We ran r2SCAN+rVV10 with HSE06 band edges on Pm-3m K3OI(110) on P63/mmc InSe(0001) and found that its hole barrier from K₃OI into InSe is 1.15 eV and its electron barrier from InSe into K₃OI is 2.38 eV.
We ran r2SCAN+rVV10 with HSE06 band edges on xenon(100) on thallium hexachloroplatinate (100) and found that its hole barrier from Xe into Tl₂PtCl₆ is -1.05 eV and its electron barrier from Tl₂PtCl₆ into Xe is 3.36 eV.
When Fm-3m Ag(100) on Fm-3m Cs2SnCl6(100), fit 4 is calculated with r2SCAN+rVV10, the minimum atom–atom distance between film and substrate is 3.01 Å and the interface dipole potential is 1.02 eV.
We ran r2SCAN+rVV10 on BN on PtSeS and found that its interlayer binding energy is 15.9 meV/Å², its d_int is 3.36 Å and its interface dipole energy is -0.219 eV.
We ran r2SCAN+rVV10 on a magnesium(101̄1)/calcium oxide (100) stack and found that its minimum atom–atom distance between film and substrate is 2.12 Å and its interface dipole potential is 2.81 eV.
When double-layer CuSe₂Br is calculated with r2SCAN+rVV10 (remark: this method failed a lab check: normal stiffness), the interlayer normal stiffness is 48.8 GPa/nm.
We ran r2SCAN+rVV10 on a tin(100)/Ca₂ZnN₂(110) stack (remark: this method failed a lab check: work of separation) and found that its interface separation energy is 0.921 J m⁻².
We ran r2SCAN+rVV10 on a gallium phosphide (110)/lead selenide (110) stack and found that its interface separation energy is 0.451 J m⁻², its minimum atom–atom distance between film and substrate is 2.48 Å and its interface dipole potential is 0.842 eV.